Computed values

formula  symmetry  method  result
K6HgF8  R-3  r²SCAN  volume 17.9 Å^3/atom
KTlFe2Cl8  C2/m  r2SCAN+U+rVV10  hull distance 30 meV per atom; crystallographic density Dx 2.94 g/cc; SOC-corrected formation energy -1.256 eV atom⁻¹